Calculated properties

- alpha-Hf, neutral B_i, 36-atom supercell: r2SCAN meta-GGA electronic DOS in a window of about ±0.4 eV centered on the Fermi energy 0.748 states/eV per atom
- ordered Hf0.5Zr0.5O2 (Pmmn), (100)-oriented surface, film 7.1 angstroms in thickness: DFT (PBEsol) surface energy σ 1.14 J m-2
- In6GaSb (P-6m2): DFT (PBE) electronic DOS in a window of about ±0.4 eV centered on the Fermi energy 0.522 states/eV per atom
- Ga2AlPAs2 (I-4m2), neutral P_Ga, 30-site supercell, all Δμ = 0 relative to the elemental phases: PET-MAD-S 1.6+D3(BJ) (machine-learned potential) formation energy 2.47 eV
- Zr6CN3 (R3), F_N (site 1 of 3), 1 out of 9: SevenNet-0 (machine-learned potential) substitution energy -0.50 eV
- PtSeTe (P3m1): r2SCAN meta-GGA electronic DOS in a window of about ±0.2 eV centered on the Fermi energy 0.293 states/eV per atom, mean carrier speed at the Fermi energy 5.077 10⁵ m/s
- CdSe (P4/nmm): MACE-MPA-0+D3(BJ) (machine-learned potential) elastic tensor component C44 14.06 GPa
- InGa2AlO6 (R3): MACE-MPA-0 (machine-learned potential) modulus of rigidity (Hill average) 84.91 GPa, Young's modulus (Voigt–Reuss–Hill average) 220.7 GPa, elastic tensor component C11 334.8 GPa, elastic tensor component C12 148.6 GPa, elastic tensor component C13 103.7 GPa, elastic tensor component C33 284.6 GPa
- Si-III, (110)-oriented surface, hydrogen-terminated film, 9.3 Å thick: r2SCAN meta-GGA distance between the slab's top and bottom atomic planes, not counting H 9.099 Å, smallest separation between two non-hydrogen atoms 2.301 Å
- Mo2SSeTe2 (P3m1), neutral Te vacancy (site 2 of 2), 24-atom cell: rev-vdW-DF2 mean radial shift ⟨Δr⟩ of the defect's first neighbours (negative if inward) -0.075 Å, maximum change in position of a host atom 0.092 Å
- Ga2ScN3 (Cm): MACE-MPA-0 (machine-learned potential) θ_D from the mean sound velocity 500.0 K
- Al3Ni2 (R-3m): PET-OMat-S (machine-learned potential) mean atomic volume 13.3 Å³ per atom